DFT results

formula  symmetry  system  functional  remark  result
MgFePt2  P4/mmm  -0.5% equibiaxial strain in (001)  SevenNet-l3i5 (machine-learned potential)  doubtful: it relaxed to a cell whose proportions differ from the given one's by over 8%  volume 14.3 Å³ per atom
HfZrTi2Ta4Ge4  Amm2  -  r²SCAN  -  density of states within about 0.4 eV of the Fermi level 0.507 states/eV per atom